With r2SCAN shifted to the HSE06 gap, we obtain for P4ON6 (Pc, No. 7) a n∞ of 1.82, an optical dielectric constant of 3.32, an optical constant n at 589 nm of 1.85, a birefringence Δn at long wavelengths of 0.092, a birefringence Δn at 589 nm of 0.097 and an Abbe number of 47.

With r2SCAN+U+rVV10 shifted to the HSE06 gap, we obtain for Na2MnSnCl6 (R3, No. 146) a n∞ of 1.87, an optical dielectric constant of 3.51, an optical constant n at 589 nm of 1.93, a birefringence Δn at long wavelengths of 0.003, a birefringence Δn at 589 nm of 0.001 and an Abbe number of 20.

With r2SCAN shifted to the HSE06 gap+SOC, we obtain for NaPbSI (R3m, No. 160) a n∞ of 2.53, an optical dielectric constant of 6.38, an optical constant n at 589 nm of 2.83, a birefringence Δn at long wavelengths of 0.065, a birefringence Δn at 589 nm of 0.143 and a direct absorption onset at α = 1 μm⁻¹ of 2.38 eV.

With r2SCAN+rVV10 shifted to the HSE06 gap, we obtain for PbSnBrCl3 (Cmcm, No. 63) a n∞ of 2.07, an optical dielectric constant of 4.27, an optical constant n at 589 nm of 2.19, a birefringence Δn at long wavelengths of 0.109, a birefringence Δn at 589 nm of 0.210 and an Abbe number of 9.8.

With r2SCAN+rVV10 shifted to the HSE06 gap, we obtain for FrKH2 (R-3m) a n∞ of 1.73, an optical dielectric constant of 3.00, an optical constant n at 589 nm of 1.80, a birefringence Δn at long wavelengths of 0.007, a birefringence Δn at 589 nm of 0.014 and an Abbe number of 13.

With r2SCAN+U shifted to the HSE06 gap, we obtain for BaLuFe4O7 (P2_1, No. 4) a n∞ of 2.09, an optical dielectric constant of 4.36, an optical constant n at 589 nm of 2.27, a birefringence Δn at long wavelengths of 0.046, a birefringence Δn at 589 nm of 0.153 and a direct absorption onset at α = 1 μm⁻¹ of 2.33 eV.

Calculations on Sr3Al2ZrO8 (P-3m1) with r2SCAN shifted to the HSE06 gap yield a n∞ of 1.82, an optical dielectric constant of 3.32, an optical constant n at 589 nm of 1.85, a birefringence Δn at long wavelengths of 0.044, a birefringence Δn at 589 nm of 0.045 and an Abbe number of 42.

Calculations on elpasolite K2NaInF6 with r2SCAN shifted to the HSE06 gap yield a n∞ of 1.41, an optical dielectric constant of 1.99, an optical constant n at 589 nm of 1.42, an Abbe number of 93, a direct absorption onset at α = 1 μm⁻¹ of 8.08 eV and a calculated onset energy in excess of the band gap Eg of 0.35 eV.

With r2SCAN+U shifted to the HSE06 gap, we obtain for Li2VF6 (P4_2/mnm, No. 136) a n∞ of 1.57, an optical dielectric constant of 2.47, an optical constant n at 589 nm of 1.59, a birefringence Δn at long wavelengths of 0.005, a birefringence Δn at 589 nm of 0.004 and an Abbe number of 42.

Calculations on Tl2BiFeO6 (C2/c, No. 15) with r2SCAN+U shifted to the HSE06 gap yield a n∞ of 2.45, an optical dielectric constant of 6.00, an optical constant n at 589 nm of 2.80, a birefringence Δn at long wavelengths of 0.139, a birefringence Δn at 589 nm of 0.252 and a direct absorption onset at α = 1 μm⁻¹ of 2.39 eV.

With r2SCAN+rVV10 shifted to the HSE06 gap, we obtain for RbGd2CuSe4 (Cmcm, No. 63) a n∞ of 2.53, an optical dielectric constant of 6.38, an optical constant n at 589 nm of 2.77, a birefringence Δn at long wavelengths of 0.131, a birefringence Δn at 589 nm of 0.195 and a direct absorption onset at α = 1 μm⁻¹ of 2.05 eV.

With r2SCAN+rVV10 shifted to the HSE06 gap, we obtain for AgCd2InS4 (I-42m) a n∞ of 2.38, an optical dielectric constant of 5.66, an optical constant n at 589 nm of 2.62, a birefringence Δn at long wavelengths of 0.019, a birefringence Δn at 589 nm of 0.083 and a direct absorption onset at α = 1 μm⁻¹ of 1.86 eV.

With r2SCAN+rVV10 shifted to the HSE06 gap, we obtain for Cs2MgS2 (Ibam, No. 72) a n∞ of 1.89, an optical dielectric constant of 3.58, an optical constant n at 589 nm of 1.95, a birefringence Δn at long wavelengths of 0.023, a birefringence Δn at 589 nm of 0.027 and an Abbe number of 23.

With r2SCAN+rVV10 shifted to the HSE06 gap, we obtain for Cs3PrY2Se6 (C2/m, No. 12) a n∞ of 2.27, an optical dielectric constant of 5.16, an optical constant n at 589 nm of 2.42, a birefringence Δn at long wavelengths of 0.074, a birefringence Δn at 589 nm of 0.104 and an Abbe number of 11.

With r2SCAN+rVV10 shifted to the HSE06 gap, we obtain for KLiThTe3 (Cmcm) a n∞ of 2.57, an optical dielectric constant of 6.60, an optical constant n at 589 nm of 2.92, a birefringence Δn at long wavelengths of 0.214, a birefringence Δn at 589 nm of 0.376 and a direct absorption onset at α = 1 μm⁻¹ of 2.48 eV.

Calculations on LiPbGaF6 (P312, No. 149) with r2SCAN shifted to the HSE06 gap yield a n∞ of 1.57, an optical dielectric constant of 2.48, an optical constant n at 589 nm of 1.59, a birefringence Δn at long wavelengths of 0.013, a birefringence Δn at 589 nm of 0.013 and an Abbe number of 50.

Calculations on ordered Cd0.75Zn0.25Te (P-43m, No. 215) with r2SCAN shifted to the HSE06 gap+SOC yield a n∞ of 2.71, an optical dielectric constant of 7.32, an optical constant n at 589 nm of 3.03, a direct absorption onset at α = 1 μm⁻¹ of 1.52 eV, a calculated onset energy in excess of the band gap Eg of 0.07 eV and a direct absorption onset at α = 10 μm⁻¹ of 2.80 eV.

With r2SCAN+rVV10 shifted to the HSE06 gap, we obtain for C10H10N4OS (P-1, No. 2) a n∞ of 1.91, an optical dielectric constant of 3.65, an optical constant n at 589 nm of 2.02, a birefringence Δn at long wavelengths of 0.643, a birefringence Δn at 589 nm of 0.807 and an Abbe number of 9.5.

Calculations on Cs2HgPb (Cmcm) with r2SCAN shifted to the HSE06 gap+SOC yield a n∞ of 3.43, an optical dielectric constant of 11.8, an optical constant n at 589 nm of 2.69, a birefringence Δn at long wavelengths of 0.889, a birefringence Δn at 589 nm of 0.743 and a direct absorption onset at α = 1 μm⁻¹ of 0.85 eV.

Calculations on CuAu2F6 (C2/c, No. 15) with r2SCAN shifted to the HSE06 gap yield a n∞ of 2.02, an optical dielectric constant of 4.10, an optical constant n at 589 nm of 2.24, a birefringence Δn at long wavelengths of 0.574, a birefringence Δn at 589 nm of 0.854 and a direct absorption onset at α = 1 μm⁻¹ of 2.55 eV.

With r2SCAN+rVV10 shifted to the HSE06 gap, we obtain for Li2Ba3Cd2As4 (P-3m1, No. 164) a n∞ of 3.05, an optical dielectric constant of 9.28, an optical constant n at 589 nm of 3.76, a birefringence Δn at long wavelengths of 0.033, a birefringence Δn at 589 nm of 0.088 and a direct absorption onset at α = 1 μm⁻¹ of 1.36 eV.

Calculations on C20H28N6O6S2 (P-1, No. 2) with r2SCAN+rVV10 shifted to the HSE06 gap yield a n∞ of 1.73, an optical dielectric constant of 2.99, an optical constant n at 589 nm of 1.78, a birefringence Δn at long wavelengths of 0.273, a birefringence Δn at 589 nm of 0.328 and an Abbe number of 20.

With r2SCAN shifted to the HSE06 gap, we obtain for double perovskite NaPr2IrO6 a n∞ of 2.38, an optical dielectric constant of 5.69, an optical constant n at 589 nm of 2.47, a birefringence Δn at long wavelengths of 0.199, a birefringence Δn at 589 nm of 0.683 and a direct absorption onset at α = 1 μm⁻¹ of 1.64 eV.

Calculations on Cs3BaGe2Cl9 (P-3m1, No. 164) with r2SCAN+rVV10 shifted to the HSE06 gap yield a n∞ of 1.90, an optical dielectric constant of 3.61, an optical constant n at 589 nm of 1.99, a birefringence Δn at long wavelengths of 0.003, a birefringence Δn at 589 nm of 0.009 and an Abbe number of 13.